DFT results

Crystal  Space group  Method  Electronic DOS at the Fermi energy [per eV per atom]
platinum copper phosphide Pt₂Cu₂P  Ccc2  r2SCAN  0.33
Zr3Ti  Cmcm  r2SCAN  0.81